{"formula": "orthorhombic Ge3SnS3Te", "sg": "Amm2", "xc": "SCAN+rVV10", "theoretical band gap [eV]": 0.00}
{"formula": "monoclinic BaAuBiS3", "sg": "P21/m", "xc": "MVS", "theoretical band gap [eV]": 0.00}
{"formula": "SnGeSi6", "sg": "I-4", "case": "+1.2% biaxial strain in the (100) plane", "xc": "WC", "theoretical band gap [eV]": 0.32}
{"formula": "Mo4S6TeSe", "sg": "P1", "xc": "rev-vdW-DF2", "theoretical band gap [eV]": 0.77}
{"formula": "tetragonal NbCo4Ru5", "sg": "P4/mmm", "xc": "DFT-PBEsol", "theoretical band gap [eV]": 0.00}
{"formula": "Hf9Pd11", "sg": "I4/m", "case": "on the lattice of Hf9Ni11", "xc": "hybrid DFT (HSE06)", "theoretical band gap [eV]": 0.00}
{"formula": "triclinic Cu3AgPb2Te6", "sg": "P1", "xc": "hybrid DFT (HSE06)", "theoretical band gap [eV]": 0.00}
{"formula": "rhombohedral Ge3Si6C5", "sg": "R3m", "xc": "r²SCAN+rVV10", "theoretical band gap [eV]": 0.00}
{"formula": "cubic MoZn12", "sg": "Im-3", "xc": "mBEEF", "theoretical band gap [eV]": 0.00}
{"formula": "trigonal Sb3TeS2", "sg": "P-3m1", "xc": "M11", "theoretical band gap [eV]": 3.22}
{"formula": "cubic Sc2RuAu", "sg": "Fm-3m", "case": "cell parameters taken from Sc2RuPd", "xc": "hybrid DFT (HSE06)", "theoretical band gap [eV]": 0.00}
{"formula": "PbGe3", "sg": "P-4m2", "case": "-1% biaxial strain in the (110) plane", "xc": "DFT (r2SCAN)", "theoretical band gap [eV]": 0.00}
{"formula": "rhombohedral InAl4N2P3", "sg": "R3m", "case": "+2% biaxial strain parallel to (0001), zero out-of-plane strain", "xc": "r²SCAN+rVV10", "theoretical band gap [eV]": 0.20}
{"formula": "trigonal Cs2AgCoCl6", "sg": "P-3m1", "xc": "hybrid DFT (HSE06)", "theoretical band gap [eV]": 2.39}
{"formula": "Ag2CdSiS2Se2", "sg": "C2", "xc": "MGGAC", "theoretical band gap [eV]": 1.61}
{"formula": "monoclinic Si2SO3", "sg": "C2", "case": "C2 ordered phase, 38% dissimilar pairs", "xc": "GW (G₀W₀@HSE06)", "theoretical band gap [eV]": 7.56}
{"formula": "monoclinic Cs4MgCdPb2", "sg": "C2/m", "xc": "DFT (r2SCAN)", "theoretical band gap [eV]": 0.45}
{"formula": "tetragonal Pd2Ge", "sg": "P4/nmm", "case": "+2.4% biaxial strain parallel to (001), zero out-of-plane strain", "xc": "DFT (r2SCAN)", "theoretical band gap [eV]": 0.00}
{"formula": "trigonal Nb3MoSe2Te6", "sg": "P3m1", "case": "-1.5% axial strain in the [1-100] direction", "xc": "r²SCAN+rVV10", "theoretical band gap [eV]": 0.00}
{"formula": "rhombohedral CdIn2O4", "sg": "R3m", "xc": "hybrid DFT (HSE06)", "theoretical band gap [eV]": 1.92}
{"formula": "ZrGa2-type TiAl2", "case": "[001]–[010] shear strain: +2.25%", "xc": "v2-sregTM", "theoretical band gap [eV]": 0.00}
{"formula": "ZrMoSi", "sg": "Pnma", "xc": "hybrid DFT (HSE06)", "theoretical band gap [eV]": 0.00}
{"formula": "monoclinic Ca5S4Se", "sg": "C2/m", "xc": "DFT (LDA)", "theoretical band gap [eV]": 2.10}
{"formula": "triclinic Cd2ZnC10N4O8H14Cl4", "sg": "P-1", "xc": "BEEF-vdW", "theoretical band gap [eV]": 2.61}
{"formula": "trigonal Pb4Hg2S5Se", "sg": "P3m1", "xc": "HSEsol", "theoretical band gap [eV]": 0.95}
{"formula": "triclinic C7H7NO3Se", "sg": "P-1", "xc": "rVV10", "theoretical band gap [eV]": 1.44}
{"formula": "tetragonal Ti4NiAg", "sg": "P4/mmm", "case": "-2% (110) biaxial strain", "xc": "DFT-PBEsol", "theoretical band gap [eV]": 0.00}
{"formula": "triclinic C14H4S12", "sg": "P-1", "xc": "HISS", "theoretical band gap [eV]": 2.40}
{"formula": "triclinic C8H6N2O2S4", "sg": "P-1", "case": "pressure: 4 GPa", "xc": "r²SCANh", "theoretical band gap [eV]": 1.36}
{"formula": "trigonal MgCd3Se3Te", "sg": "P3m1", "case": "cell parameters taken from MgZn3Se3Te", "xc": "DFT (LDA)", "theoretical band gap [eV]": 0.27}
{"formula": "orthorhombic SrCa2Cr3Ni3P6", "sg": "F222", "case": "pressure: 9 GPa", "xc": "DFT (r2SCAN)", "theoretical band gap [eV]": 0.00}
{"formula": "monoclinic Mg2C3", "sg": "C2/m", "xc": "DFT (LDA)", "theoretical band gap [eV]": 1.57}